Computed values

KNa2P [Fm-3m], (110) face, 10.1 Å film | LDA (remark: doubtful: it includes the strain energy of another functional's geometry) | surface energy σ: 0.56 J m⁻²
NiCuAl [Cmcm], (001) face, 9.5 Å film | r2SCAN | surface energy σ: 2.05 J m⁻²